AlGaN4Sc2 (Pm, No. 6) by DD-r2SCANH → calculated widest gap near the Fermi level 4.265 eV, calculated gap between filled and empty levels 4.265 eV
C2CsCu (P4_2/mmc, No. 131), V_Cu^{0}, 32-atom cell by PBEsol (remark: doubtful: the moment doesn't fit the electron count, so bands are partly filled on this k-mesh) → calculated widest gap near the Fermi level 1.686 eV, calculated gap between filled and empty levels 0.000 eV